Simulation summary

compound	space group	system	measured	method	remark	result
MgGe2As2	I41/amd	-	-	r2SCAN+rVV10	-	V/N 24 Å³ per atom
Ca6Pd5RhF24	Fmmm	-	-	hybrid DFT (HSE06)	-	V/N 14 Å³ per atom
CaFeO2	P-421m	start: r²SCAN	-	spin-polarised G0W0@r2SCAN (with r2SCAN+U's spin-orbit coupling added)	-	r2SCAN+G0W0 band gap with SOC 2.17 eV; CBM spin splitting (G0W0+SOC, r²SCAN starting point) 0.00 eV; position of the lowest empty d state relative to the CBM from r²SCAN-based G₀W₀ with spin-orbit coupling 0.00 eV
IrAu<sub>3</sub>OF<sub>4</sub>	P-1	-	-	DFT (r2SCAN)	the magnetic order is undecided	maximum magnetic moment on an individual atom 0.69 μB; magnetic polarization J 0.04 T; absolute spin polarisation at the Fermi level 38 %
CrCuO<sub>4</sub>	C2/c	-	-	r2SCAN+U	-	elastic shear modulus 37 GPa; Young's modulus of elasticity 89 GPa
Fe3CrO6	Ia-3	-	-	r2SCAN+U	-	formation energy per atom -1.8 eV/atom
(11-20) AlCo<sub>2</sub>Si<sub>2</sub> surface	P3m1	without spin polarization	-	DFT (r2SCAN)	-	work function Φ 5.0 eV
VSrO<sub>3</sub>F	P2<sub>1</sub>/c	-	-	DFT (r2SCAN)	-	formation energy per atom -3.1 eV/atom
Ni<sub>3</sub>Si<sub>2</sub>	P2<sub>1</sub>/m	-	Ni3Si2 (orthorhombic, Cmc21): density = 6.71 g/cm³ (calculated from X-ray lattice constants)	DFT (r2SCAN)	-	theoretical density 6.87 g/cc; cohesive energy 5.14 eV/atom; density of states at the Fermi level 0.399 per eV per atom
LiFe2Pd3Al6	P4mm	-	-	DFT (r2SCAN)	-	V/N 13 Å³ per atom
FeVB<sub>2</sub>O<sub>6</sub>	R-3	-	-	r2SCAN+U	-	theoretical density 4.14 g/cc; E<sub>hull</sub> (compound itself excluded from the hull) 0 meV per atom
GaPt<sub>4</sub>Co<sub>4</sub>	I4/mmm	-	-	DFT (r2SCAN)	-	maximum magnetic moment on an individual atom 2.10 μB; magnetic polarization J 0.84 T; absolute spin polarisation at the Fermi level 46 %; min(E<sub>non</sub>-FM) − E<sub>FM</sub> 4 meV per magnetic atom